First-principles data

- P on the Ni sublattice at the Σ7 (321)[-111] symmetric tilt GB of CsCl-ordered NiAl, solute concentration at the boundary of 1 atom/0.92 nm²: r²SCAN (remark: not checked against measurements) E_seg at the most stable segregation site, relative to a substitutional site in bulk NiAl (negative if bound) -1.65 eV